Computed values

PBEsol run on tetragonal Fe4CoB3(101) slab [I4/mcm, no. 140] finished: surface energy σ = 3.09 J m⁻²
r2SCAN run on orthorhombic CsMgAlF6(211) slab [Imma, no. 74] finished: surface energy σ = 0.74 J m⁻²